Computed values

1. BaIr2P2 (I4/mmm): AM05 average DOS within approximately ±0.4 eV of the Fermi level 0.460 states/eV per atom
2. SnBi (Imm2, #44), V_Bi^× defect, biaxially strained by +2.4% in the (100) plane, cell of 32 atoms: PBEsol average DOS within approximately ±0.4 eV of the Fermi level 0.539 states/eV per atom
3. NbMoAl10 (P312, #149): rev-vdW-DF2 average DOS within approximately ±0.4 eV of the Fermi level 0.419 states/eV per atom
4. A15 Mo3Ga: PBE average DOS within approximately ±0.4 eV of the Fermi level 0.445 states/eV per atom
5. ReFe3 (P63/mmc), Ti substituting for Re, 25% Ti: PBE average DOS within approximately ±0.4 eV of the Fermi level 1.216 states/eV per atom, spin polarization near EF -18.22 %, net magnetic moment of the simulation cell (spin only) 4.613 μB, largest local magnetic moment (spin contribution) 0.611 μB
6. Ba2TiNbO6 (P4/mmm, #123), H_i^× defect, calculated in a cell of 30 atoms: PBEsol average DOS within approximately ±0.4 eV of the Fermi level 0.234 states/eV per atom
7. CaMnSi (P4/nmm, #129), V_Si^× defect, calculated in a cell of 24 atoms: PBEsol average DOS within approximately ±0.4 eV of the Fermi level 0.813 states/eV per atom, spin polarization near EF -17.94 %, net magnetic moment of the simulation cell (spin only) 16.39 μB, largest local magnetic moment (spin contribution) 2.526 μB
8. TiTaAl6 (Cmmm, #65): PBE average DOS within approximately ±0.4 eV of the Fermi level 0.313 states/eV per atom
9. orthorhombic palladium disulfide (Pbca, #61): r2SCAN average DOS within approximately ±0.4 eV of the Fermi level 0.137 states/eV per atom
10. WMoSi4 (Imma), Mn substituting for W, 25% Mn: PBEsol average DOS within approximately ±0.4 eV of the Fermi level 0.180 states/eV per atom
11. ordered W0.5Mo0.5 (Cmme, #67): r2SCAN+SOC average DOS within approximately ±0.4 eV of the Fermi level 0.479 states/eV per atom
12. Zr3Cu2Pd2Si2 (Amm2, #38): PBEsol average DOS within approximately ±0.4 eV of the Fermi level 0.472 states/eV per atom, energy relative to the composition-weighted average of Zr3Cu4Si2 and Zr3Pd4Si2 in their P31m forms -40.80 meV per atom